Calculated properties

With r²SCAN+rVV10, we obtain for Hf(NMe2)4 adsorbed on GaN(10-10), with one NH2 on each top Ga and one H on each top N (molecular adsorption, coverage 1.01 nm⁻²) a surface distortion energy of 0.39 eV, a distortion energy of the adsorbate, E_dist,ads of 0.46 eV, a ΔE_int of the deformed adsorbate and slab of -2.00 eV and a ΔE_c,nl on adsorption (nonlocal dispersion term) of -0.83 eV.

With r²SCAN+rVV10, we obtain for SiHCl3 adsorption on fluorinated rutile-phase SnO2(110) (4.7 F_t and 4.7 F_br per nm²) (molecular adsorption, coverage 0.78 nm⁻²) (remark: at best metastable, as a reacted form is lower in r2SCAN+rVV10) a surface distortion energy of 0.01 eV, a distortion energy of the adsorbate, E_dist,ads of 0.00 eV, a ΔE_int of the deformed adsorbate and slab of -0.44 eV, a ΔE_c,nl on adsorption (nonlocal dispersion term) of -0.31 eV, a ΔZPE of adsorption of 0.01 eV and a highest adsorbate harmonic frequency of 2300 1/cm.

With r²SCAN+rVV10, we obtain for H2 adsorbed on bare Ni(111) (coverage 1.20 per nm², intact) (remark: partly dissociated, with a bond stretched by over 18%; at best metastable, as a reacted form is lower in r2SCAN+rVV10) a surface distortion energy of 0.05 eV, a distortion energy of the adsorbate, E_dist,ads of 0.26 eV, a ΔE_int of the deformed adsorbate and slab of -0.65 eV, a ΔE_c,nl on adsorption (nonlocal dispersion term) of -0.07 eV, a ΔZPE of adsorption of 0.09 eV and a highest adsorbate harmonic frequency of 2610 1/cm.

Calculations on BCl3 adsorbed on a bare IrO2(110) slab (molecular adsorption, coverage 0.83 nm⁻²) with r²SCAN+rVV10 (remark: the thin slab distorts; at best metastable, as a reacted form is lower in r2SCAN+rVV10) yield a surface distortion energy of 0.90 eV, a distortion energy of the adsorbate, E_dist,ads of 1.96 eV, a ΔE_int of the deformed adsorbate and slab of -5.23 eV, a ΔE_c,nl on adsorption (nonlocal dispersion term) of -0.54 eV, a ΔZPE of adsorption of 0.04 eV and a highest adsorbate harmonic frequency of 893 1/cm.

With r²SCAN+rVV10, we obtain for pyridine adsorbed on bare tetragonal W2N(001), of the β-Mo2N type (coverage 0.68 per nm², intact) (remark: the surface is metastable, as it has a lower form) a surface distortion energy of 0.66 eV, a distortion energy of the adsorbate, E_dist,ads of 2.07 eV, a ΔE_int of the deformed adsorbate and slab of -6.64 eV and a ΔE_c,nl on adsorption (nonlocal dispersion term) of -0.65 eV.

With r²SCAN+rVV10, we obtain for SF6/fluorinated w-ZnO(10-10) (11.9 F nm⁻²) (molecular adsorption, coverage 0.75 nm⁻²) (remark: the surface is metastable, as it has a lower form) a surface distortion energy of 0.01 eV, a distortion energy of the adsorbate, E_dist,ads of 0.00 eV, a ΔE_int of the deformed adsorbate and slab of -0.38 eV and a ΔE_c,nl on adsorption (nonlocal dispersion term) of -0.25 eV.

With r²SCAN+rVV10, we obtain for OH on unpassivated, bare Au(111) (molecular adsorption, coverage 0.86 nm⁻²) (remark: the real surface's reconstruction is left out) a surface distortion energy of 0.36 eV, a distortion energy of the adsorbate, E_dist,ads of 0.01 eV, a ΔE_int of the deformed adsorbate and slab of -2.46 eV, a ΔE_c,nl on adsorption (nonlocal dispersion term) of -0.16 eV, a ΔZPE of adsorption of 0.11 eV and a highest adsorbate harmonic frequency of 3758 1/cm.

Calculations on EtSH adsorbed on AlN(0001), with OH on three in four of the top Al atoms and H2O on the rest (molecular adsorption, coverage 1.00 nm⁻²) with r²SCAN+rVV10 (remark: the slab has an unscreened polarization field; the surface is metastable, as it has a lower form) yield a surface distortion energy of 0.13 eV, a distortion energy of the adsorbate, E_dist,ads of 0.00 eV, a ΔE_int of the deformed adsorbate and slab of -0.59 eV and a ΔE_c,nl on adsorption (nonlocal dispersion term) of -0.23 eV.

Calculations on NH2 on a suspended single layer of MoSe2 (molecular adsorption, coverage 0.66 nm⁻²) with r²SCAN+rVV10 yield a surface distortion energy of 0.00 eV, a distortion energy of the adsorbate, E_dist,ads of 0.00 eV, a ΔE_int of the deformed adsorbate and slab of -0.21 eV, a ΔE_c,nl on adsorption (nonlocal dispersion term) of -0.10 eV, a ΔZPE of adsorption of 0.07 eV and a highest adsorbate harmonic frequency of 3448 1/cm.

Calculations on EtOH adsorbed on α-cristobalite SiO2(101) with 4.9 Si-H per nm² (molecular adsorption, coverage 0.61 nm⁻²) with r²SCAN+rVV10 yield a surface distortion energy of 0.03 eV, a distortion energy of the adsorbate, E_dist,ads of 0.00 eV, a ΔE_int of the deformed adsorbate and slab of -0.40 eV and a ΔE_c,nl on adsorption (nonlocal dispersion term) of -0.17 eV.

With r²SCAN+rVV10, we obtain for Ti(NMe2)4 adsorbed on bare θ-TaN(0001), ending in Ta (molecular adsorption, coverage 1.12 nm⁻²) (remark: the program warned about an electronic state; the surface is metastable, as it has a lower form; at best metastable, as a reacted form is lower in r2SCAN+rVV10) a surface distortion energy of 0.30 eV, a distortion energy of the adsorbate, E_dist,ads of 1.94 eV, a ΔE_int of the deformed adsorbate and slab of -5.99 eV and a ΔE_c,nl on adsorption (nonlocal dispersion term) of -1.38 eV.

Calculations on CoCp(CO)2 adsorbed on bare In0.5Ga0.5As(110) (molecular adsorption, coverage 0.69 nm⁻²) with r²SCAN+rVV10 (remark: the alloy is an ordered stand-in) yield a surface distortion energy of 0.21 eV, a distortion energy of the adsorbate, E_dist,ads of 0.13 eV, a ΔE_int of the deformed adsorbate and slab of -1.30 eV and a ΔE_c,nl on adsorption (nonlocal dispersion term) of -0.47 eV.